{"formula": "anatase TiO2 with 1 Ca for Ti and 2 Ta for Ti in 16 formula units", "case": "lowest arrangement found, stress-free, space group P1, the ideal anatase cell's axes a ≤ b", "xc": "r²SCAN+rVV10", "remark": "not checked against measurements; the cell is polar, so this may be a frozen ferroelectric's response; includes local shifts around the defects", "ionic polarization from formal charges [μC/cm²]": 1.6}
{"formula": "8-formula-unit CaTiO₃ perovskite supercell with 1 Y substituted for Ti and 1 F for O", "case": "minimum-energy configuration among those sampled, fully optimized, P1 symmetry, a ≤ b ≤ c in pseudocubic notation", "xc": "DFT-PBEsol", "remark": "not checked against measurements; the cell is polar, so this may be a frozen ferroelectric's response; includes local shifts around the defects", "ionic polarization from formal charges [μC/cm²]": 9.6}
{"formula": "perovskite SrTiO₃:Ce (1 Ce_Ti per 8 f.u.)", "case": "stress-free, space group R3, pseudocubic axes a ≤ b ≤ c", "xc": "DFT (LDA)", "remark": "not checked against measurements; the cell is polar, so this may be a frozen ferroelectric's response; omits the quantum motion that keeps real SrTiO3 non-polar; includes local shifts around the defects", "ionic polarization from formal charges [μC/cm²]": 23.2}
{"formula": "perovskite polymorph of SrTiO₃", "case": "(001)-oriented film under -1% biaxial strain, space group I4cm, pseudocubic setting with a ≤ b", "xc": "DFT (LDA)", "remark": "not checked against measurements; functionals disagree on how polar it is; the cell is polar, so this may be a frozen ferroelectric's response; omits the quantum motion that keeps real SrTiO3 non-polar", "ionic polarization from formal charges [μC/cm²]": 3.9}
{"formula": "perovskite SrTiO₃:Ca (4 Ca_Sr per 8 f.u.)", "case": "one quasi-random cell, (001) film at -2% biaxial strain, space group P42mc, pseudocubic axes a ≤ b", "xc": "DFT (LDA)", "remark": "not checked against measurements; the perovskite cell's tilts and polarity may come from its cation order; for one orientation of the dopants; the cell is polar, so this may be a frozen ferroelectric's response; omits the quantum motion that keeps real SrTiO3 non-polar; includes local shifts around the defects", "ionic polarization from formal charges [μC/cm²]": 36.2}
{"formula": "Ruddlesden-Popper Sr₃Ti₂O₇ with Ti-site Zr substitution (x = 1/2 per formula unit)", "case": "stress-free, space group C2, the ideal Ruddlesden-Popper cell's axes a ≤ b", "xc": "DFT-PBEsol", "remark": "not checked against measurements; the cell is polar, so this may be a frozen ferroelectric's response; its symmetry isn't settled; includes local shifts around the defects", "ionic polarization from formal charges [μC/cm²]": 1.7}
{"formula": "4-formula-unit SrTiO₃ perovskite supercell with 1 La substituted for Sr and 1 Al for Ti", "case": "lowest-energy arrangement identified, (110) epitaxial film, biaxial misfit strain +2%, P1, a_pc ≤ b_pc", "xc": "DFT-PBEsol", "remark": "not checked against measurements; functionals disagree on how polar it is; for one orientation of the dopants; the cell is polar, so this may be a frozen ferroelectric's response; omits the quantum motion that keeps real SrTiO3 non-polar; includes local shifts around the defects", "ionic polarization from formal charges [μC/cm²]": 8.1}
{"formula": "(111)-oriented SrTiO₃/BaTiO₃ perovskite superlattice", "case": "space group R3m, 1 then 1 cation planes repeated, stress-free, pseudocubic axes c ≥ b ≥ a", "xc": "DFT-PBEsol", "remark": "not checked against measurements; the cell is polar, so this may be a frozen ferroelectric's response; omits the quantum motion that keeps real SrTiO3 non-polar", "ionic polarization from formal charges [μC/cm²]": 19.3}